Ba2ZnIn3 (Cm) / MS-PBEl (remark: doubtful: it includes the strain energy of another functional's geometry) / formation enthalpy: -0.47 eV per atom